crystal & symmetry & system & theory & remark & result \\
\hline
amorphous In2O3 & - & O atom (bonded to 4 In; 3.28 Å from the defect) at an O vacancy (charge 0; the missing O was bonded to 3 In; nearest metals In at 1.8 Å, In at 2.0 Å, In at 2.6 Å, In at 3.5 Å and In at 3.8 Å) & HSE06 on r2SCAN geometries & such values missed their lab check; a learned potential made the glass; the structure isn't a minimum in HSE06 & quadrupole coupling C_Q of ¹⁷O -2.65 MHz \\
Ir & Fm-3m & (210) surface, 15.5 Å slab, with a stepped cut in a cell of 4.71 × 7.19 Å at 77°, for the Ir atom 0.69 Å below the outermost atom & r²SCAN & - & Bader charge -0.05 e; shortest Ir-Ir distance 2.633 Å \\
4H-silicon carbide & - & $\mathrm{S_{C}}$-$\mathrm{B_{C}}$ pair, ground-state configuration in each charge state & HSE & not checked against measurements & change in formation energy at a hydrostatic volume change of -1.5% (charge 0) 328 meV; change in formation energy at a hydrostatic volume change of +1.5% (charge 0) -322 meV; change in formation energy at -2% biaxial strain in the (001) plane (charge 0) 808 meV; change in formation energy at +2% biaxial strain in the (001) plane (charge 0) -820 meV; change in formation energy at -1% strain under uniaxial stress along [100] in the most favourable orientation (charge 0) 148 meV; change in formation energy at +1% strain under uniaxial stress along [100] in the most favourable orientation (charge 0) -173 meV \\
uncovered (110) face of molybdenum & - & band of the up-and-down vibration of H bonded to three Mo (mixed with the in-plane vibration of H bonded to three Mo; one mode per cell) at the reacting site after the step OMe* → H2C=O* + H* (earlier: OMe is adsorbed alone), simulation cell of 1.1 nm² & r2SCAN+rVV10 & the product may have lower forms & share of the named motion in the band 68 % \\
amorphous In-Ga-Zn-O (In:Ga:Zn = 5:1:6) & - & O atom (of those within 4 Å) whose 1s level changes most at an O vacancy holding one H (charge -1; with two electrons trapped on metals) & r²SCAN & such values missed their lab check; a learned potential made the glass; most sites may ionize in a larger cell; some sites aren't minima in HSE06; some sites include a lasting rearrangement of the glass; most sites are probably less stable than at charge +1 & size of the quadrupole coupling C_Q of ¹⁷O (mean over 28 sites) 3.17 MHz; size of the quadrupole coupling C_Q of ¹⁷O (lowest of 28 sites) 1.55 MHz; size of the quadrupole coupling C_Q of ¹⁷O (highest of 28 sites) 5.49 MHz; scatter (1σ) of the size of the quadrupole coupling C_Q of ¹⁷O (over 28 sites) 1.25 MHz \\
carbon & #227 & point defect $\mathrm{Pd_{C}}$, charge 0, spin 1, about C3v symmetry, nucleus: C with 4 C at 1.52 to 1.55 Å, 3.93 Å from the atom with the most spin, mean of 6 alike & HSE & - & principal ¹³C hyperfine value (smallest in size) 16.1 MHz; principal ¹³C hyperfine value (middle in size) 16.1 MHz; principal ¹³C hyperfine value (largest in size) 21.9 MHz; core-polarization part of the isotropic ¹³C hyperfine coupling -1.58 MHz \\
unpassivated Al(111) surface & - & reaction C5H5* → C5H4* + H* (ligand's decomposition on a metal; following CpH → C5H5* + H), surface supercell of 1.10 nm² & r2SCAN+rVV10 & - & C-H distance at the transition state (a bond that the reaction breaks) 1.74 Å; lower bound on the transition state's imaginary frequency 1136 cm-1 \\
single Sn adatom on clean tetragonal W$_2$N(001) (β-Mo$_2$N structure) & - & - & transition-state theory on r2SCAN+rVV10 with rev-vdW-DF2's prefactor & this method missed its lab check on barriers; the slab's magnetism may be an artefact; the surface is metastable, as it has a lower form & rate per path of hopping in the easiest direction (25 °C) 2.1e-10 s⁻¹; rate per path of hopping in the easiest direction (100 °C) 6e-06 s⁻¹; rate per path of hopping in the easiest direction (250 °C) 0.73 s⁻¹; rate per path of hopping in the easiest direction (400 °C) 480 s⁻¹ \\
gas-phase dissociative electron attachment e⁻ + Fe(cod) → Fe⁻ + cod & - & cod: 1,5-cyclooctadiene & ωB97M-V//ωB97X-D3(BJ) & not checked against measurements; spin-contaminated & thermochemical threshold energy at 0 K 0.54 eV \\
hydrogenated amorphous silicon, with 10% H (modelled as H12Si108) & - & reaction Si-H + H2S → Si-SH + H2 of one molecule with one Si-H bond, at one 1.5 Å bond picked for a low transition state, with the attacked Si bonded to 1 H and 3 Si, and the leaving H to 1 Si & r2SCAN+rVV10 & this method missed its lab check on reaction energies; a learned potential made the glass; some cells of the glass have a lower form & reaction energy (from the free gas and the empty glass, with the by-product removed to the gas, negative if favourable) -0.28 eV \\
supported Ir_4 cluster on bare m-ZrO$_2$($\bar{1}$11) & - & most stable cluster geometry obtained, surface reaction not included & HSE06+D3(BJ)//r2SCAN+rVV10 & the same calculation in r2SCAN+rVV10 missed its lab check & binding energy per atom against free atoms (positive if bound) 4.58 eV \\
zirconium orthosilicate & #141 & $\mathrm{V_{O}}$-$\mathrm{Al_{Si}}$ pair, charge +2, spin 1/2, about C1 symmetry, nucleus: Al with 4 O at 1.69 to 1.85 Å, part of the defect, 2.83 Å from the atom with the most spin & HSE & - & quadrupole coupling eQVzz/h of ²⁷Al -18.7 MHz; field-gradient asymmetry η 0.53; net spin on the atom (in its Voronoi cell) -0.001 electrons \\